crystal, system, functional, remark, net N growth per cycle (100 °C) [atoms/nm²], net Ti growth per cycle (100 °C) [atoms/nm²], net N growth per cycle (200 °C) [atoms/nm²], net Ti growth per cycle (200 °C) [atoms/nm²], net N growth per cycle (300 °C) [atoms/nm²], net Ti growth per cycle (300 °C) [atoms/nm²]
"thermal ALD of TiN on N/Ti-terminated TiN(100) from Ti(N(CH3)2)3Cp, then (CH3)2NNH2", "doses: 10 Pa for 2 s then 100 Pa for 10 s, with 5 s purges", a mean-field microkinetic model on RPBE//rev-vdW-DF2 (worse than guessing on published processes), "this model missed its lab check; the model lacks some of a nitride's states, so a lack of growth may be false; growth from the precursor alone may be false; the model has no sink for the precursor's carbon, so any that stays limits growth; no growth of TiN; that may be false, as this functional puts deposition too far uphill", 0.00, 0.00, 0.00, 0.00, 0.00, 0.00